reaction Rh(acac)(CO)2* + O* → Rh(CO)2* + CH3C(O)2CHC(CH3)O* on Rh(111) precovered with 7.6 O per nm², 1.57 nm² cell, acac: acetylacetonate | harmonic transition-state theory on optB88-vdW//rev-vdW-DF2 (remark: the same calculation in rev-vdW-DF2 missed its lab check on clean surfaces' barriers; the layer rearranges into a higher form than its reference, and a lower one may exist; the search may have missed a lower arrangement of the layer; the barrier may be too low, as DFT didn't follow the whole path; DFT didn't follow the whole path; may be too fast, as any rise to the separated fragments isn't counted) | log10 of the forward rate coefficient in s⁻¹ per surface site at 200 °C, for unit coverages of the reactants -8.3 | log10 of the forward rate coefficient in s⁻¹ per surface site at 300 °C, for unit coverages of the reactants -4.5 | log10 of the forward rate coefficient in s⁻¹ per surface site at 400 °C, for unit coverages of the reactants -1.8